With optB88-vdW, we obtain for La substituting for Y in Y₃Ni₂AuIn₃ (P31m) (1 in 9) (remark: doubtful: it includes the strain energy of another functional's geometry) an energy of substitution of 0.13 eV.
With BEEF-vdW, we obtain for Ta₂NbGa₂ (P4/mbm) a N(E) within ~0.2 eV of E_F of 0.348 states/eV per atom.